Computed values

Formula; Symmetry; Case; Method; Remark; Result
YBe2N2Cl; P-6m2; (0001) plane strained biaxially by +1.6%; DFT-PBE; -; "energy relative to the unstrained cell 5.637 meV/atom; mean in-plane stress, positive in tension 4.986 GPa"
Pb6SSe2Te3; C2/m; -; DFT (LDA); doubtful; mean electron effective mass 0.11 m_e
rubidium aluminate (RbAlO2); Fd-3m; -; HSE06@PBE; -; computed band gap 4.97 eV
ordered In0.5Ga0.5Se; R3m; (0001) plane strained biaxially by +1%; PBE+D3(BJ); without LO-TO splitting; highest zone-center phonon frequency 258 cm-1
rhombohedral molybdenum disulfide; -; -; PBE0@PBE; -; computed band gap 1.89 eV
CoIrMo2; P3m1; (0001) plane strained biaxially by +1%; PET-OMat-S (machine-learned potential); -; "energy relative to the unstrained cell 4.002 meV/atom; mean in-plane stress, positive in tension 4.432 GPa"
Pt2YSi2; I4/mmm; -; PW91; -; density of states within about 0.2 eV of the Fermi level 0.566 states/eV per atom
Ti2NbCN2; I4mm; on the lattice of Hf2NbCN2; DFT-PBEsol; -; "mean distance to the nearest neighbour 2.166 Å; mean distance from the Ti site to its 6 nearest neighbours 2.242 Å"
CaCdGeP2; P63mc; +1% uniaxial strain along [11-20]; DFT-PBE; -; volume 24.3 Å³/atom
MgCd2ZnO4; Amm2; -; HSE06+D3(BJ); -; computed band gap 1.91 eV
NbTaLi2O6; Cm; -; DFT (LDA); -; computed smallest direct gap 3.221 eV
LaLuSi2O7; C2; +4.5% shear strain between [100] and [010]; DFT-PBEsol; -; computed smallest direct gap 4.636 eV